[HSEsol] orthorhombic Mg5Se4S [No. 71]: volume = 19.5 Å³ per atom
[r2SCAN] tetragonal ZnIr4Sc3 [No. 123]: density = 12.76 g/cm³, energy above competing phases = 3 meV/atom, cohesive energy = 6.17 eV/atom, states at Fermi level = 0.26 per eV per atom
[r2SCAN] hexagonal Al3Nb12C8 [No. 193]: formation energy = -0.66 eV per atom
[HSE06] tetragonal NiMg7O8 [No. 123]: volume = 9.2 Å³ per atom
[r2SCAN] Sr3W2O9 [C2/c]: density = 7.10 g/cm³, energy above competing phases = 20 meV/atom, cohesive energy = 6.27 eV/atom
[r²SCAN+rVV10] cubic Mg4Te3S [No. 215]: formation energy = -1.15 eV per atom
[r2SCAN] tetragonal Ca3BN3 [No. 123], neutral nitrogen-site vacancy, at the N-rich extreme: formation energy = 3.04 eV
[HSE06] monoclinic NiZnSi2O6 [No. 15]: computed band gap = 5.24 eV
[r2SCAN] monoclinic Zr5Se2S4 [No. 12], (010)-oriented surface: work function = 4.04 eV
[r2SCAN] tetragonal GaCu2BSe4 [No. 82]: volume = 19.3 Å³ per atom
[r²SCAN+rVV10] AcHgBi2 [P4/mmm]: shear modulus = 25 GPa, Young's modulus = 64 GPa
[r²SCANh] trigonal Hf2CN4 [No. 164]: magnetic moment = 0.00 μB per atom